Computed values

1. bare Mo(110), W atom (in Cl2W; bonded to 2 Cl, and to 4 Mo of the surface) of reacted WCl6 (split into Cl2W (on Mo) and 4 × Cl (on Mo)), coverage 0.89 per nm²: r²SCAN+rVV10 (remark: other products may be lower) d_min(W–Cl) 2.28 angstrom, largest bonded W–Cl distance 2.52 angstrom, distance from W to the nearest surface Mo atom 2.47 angstrom, distance from W to the farthest surface Mo atom bonded to it 3.06 angstrom, height relative to the topmost heavy atom of the surface before adsorption 1.9 angstrom